Formula	Symmetry	System	Functional	Remark	Result
B6Ge	R-3m	-	HISS	-	G_H 109.2 GPa; aggregate Young's modulus Y (VRH) 272.1 GPa; single-crystal elastic constant C11 457.0 GPa; single-crystal elastic constant C12 110.9 GPa; single-crystal elastic constant C13 60.11 GPa; single-crystal elastic constant C33 284.1 GPa
AlO3Pb	P-31m	-	PBEsol	-	single-crystal elastic constant C33 113.1 GPa; single-crystal elastic constant C44 13.06 GPa; ν_VRH 0.319
Ba2AgCuTe2F2	P-4m2	at 3 GPa	PBEsol	without LO-TO splitting	highest-frequency Γ mode without LO–TO splitting 256 cm⁻¹
Pd2V3	I4/mmm	on the lattice of V3Au2	HSE06	without LO-TO splitting	highest-frequency Γ mode without LO–TO splitting 314 cm⁻¹
AlAs2Ga2P	I-4m2	+1% uniaxial strain along [100]	GFN1-xTB (tight binding)	-	ΔE vs. the undeformed cell 0.595 meV per atom; σ_uniaxial (tensile > 0) 0.830 GPa
Bi6Ga5In	P3m1	at 8 GPa	r²SCAN	-	calculated energy band gap 0.00 eV
BaCl4Pb	P4/mmm	-	PBEsol	-	heat of formation -1.92 eV atom⁻¹
Al3NbTa2Ti3W3	Imm2	-	HSE06	-	heat of formation -0.24 eV atom⁻¹